Simulation summary

Task: estimate the HSE06 result for Pd3Au2In2Sn in #160.
Answer: electronic density of states near the Fermi level (within about 0.2 eV) 0.292 states/eV per atom

Task: estimate the LDA result for a (10-10)-oriented surface of Fe2Co3Ga in #164 (film 3.4 angstroms in thickness).
Answer: electronic density of states near the Fermi level (within about 0.2 eV) 1.130 states/eV per atom, spin polarization near E_F -55.50 % and maximum local spin moment 2.898 Bohr magnetons

Q: What does HSE06 give for a (10-10)-oriented surface of Hf2AlC MAX phase in #194 (film 11.2 angstroms in thickness)?
A: The electronic density of states near the Fermi level (within about 0.2 eV) is 0.374 states/eV per atom.

Q: What does r²SCAN give for a (100)-oriented surface of Ba2Cu4Zn5 in #12 (film 15.3 angstroms in thickness)?
A: The electronic density of states near the Fermi level (within about 0.2 eV) is 0.451 states/eV per atom.

Q: What does r²SCAN give for the (100) surface of Zr2MoN3 in C2/m (17.1 Å film)?
A: The electronic density of states near the Fermi level (within about 0.2 eV) is 0.343 states/eV per atom.

Q: What does r²SCAN+D3(BJ)+SOC give for a (110)-oriented surface of NbIr5Ga4 in #123 (film 8.3 angstroms in thickness) (remark: doubtful)?
A: The electronic density of states near the Fermi level (within about 0.2 eV) is 0.559 states/eV per atom.

Task: estimate the r²SCAN result for a (110)-oriented surface of NbCo2Ga in #225 (film 6.2 angstroms in thickness).
Answer: electronic density of states near the Fermi level (within about 0.2 eV) 0.678 states/eV per atom and spin polarization near E_F -12.48 %

Q: What does HSE06 give for a (001)-cut slab of molybdenum (about 8 Å thick, with iron in place of the outermost molybdenum) (remark: doubtful)?
A: The electronic density of states near the Fermi level (within about 0.2 eV) is 0.635 states/eV per atom and the spin polarization near E_F is 2.52 %.

Task: estimate the HSE06 result for the (11-20) surface of BaPdZn2 in R3m (6.6 Å film).
Answer: electronic density of states near the Fermi level (within about 0.2 eV) 0.483 states/eV per atom

Task: estimate the r²SCAN+SOC result for the (001) surface of La5P4S in I4/mmm (14.9 Å film).
Answer: electronic density of states near the Fermi level (within about 0.2 eV) 0.217 states/eV per atom

Q: What does HSE06 give for a (10-10)-oriented surface of MgLaCu in #189 (film 19.8 angstroms in thickness)?
A: The electronic density of states near the Fermi level (within about 0.2 eV) is 0.810 states/eV per atom.

Task: estimate the SOGGA result for the (010) surface of TiTaMo2 in Cmcm (8.9 Å film).
Answer: electronic density of states near the Fermi level (within about 0.2 eV) 1.093 states/eV per atom